First-principles data

Mg2HfZrRh4 [P4/mmm] by r²SCAN -> density of states within about 0.2 eV of the Fermi energy 0.244 states/eV per atom
Ti4ZnAlN2 [P-6m2] by HSE06 -> ΔEf -1.2 eV per atom
CuNiCrS4 [I222] by r²SCAN+rVV10 -> V/N 19 Å³ per atom
MoIr2Si2 [P-3m1] by HSE06 -> bulk modulus B0 242 GPa
Zr2PtPdSi2 [P-6m2] by r²SCAN (remark: doubtful: it relaxed to a cell whose proportions differ from the given one's by over 8%) -> ΔEf -1.0 eV per atom
CaNi3Al2 [P6/mmm] by HSE06 -> density of states within about 0.2 eV of the Fermi energy 0.240 states/eV per atom
ordered InP0.25As0.5Sb0.25 [R3m] by r²SCAN -> ΔEf -0.3 eV per atom
H3SBr [R3m], uniaxial [1-100] strain of +3%, laterally clamped by HSE06+D3 -> computed energy gap 5.7 eV